Calculated properties

Q: What does HISS give for interstitial H near the interface of amorphous ZrO2 on amorphous Al2O3 (1.6 Å into the amorphous ZrO2 from interface 2, bonded to 1 O at charge +1, bonded to 2 Zr at charge -1) (remark: one site in one model; a metastable level in HSE06; the H stays a proton, with its electrons on the stack's own atoms; its depth differs with its charge; the same calculation in HSE06 missed its lab check)?
A: The +1/0 trap level above the valence band edge of amorphous ZrO2 is 5.46 eV and the 0/-1 trap level above the valence band edge of amorphous ZrO2 is 2.78 eV.